First-principles data

crystal  space group  case  functional  result
Al₃GaP₃As  Cm  (001) plane strained biaxially by -1%  GFN1-xTB (tight binding)  E_strained − E_unstrained 1.635 meV/atom; direction-averaged in-plane stress σip (positive for tension) -1.228 GPa
TiWHf₂O₈  Cmm2  [001] axis strained uniaxially by -1.2%  PET-OMat-S (machine-learned potential)  E_strained − E_unstrained 1.652 meV/atom; uniaxial stress (tension positive) -3.659 GPa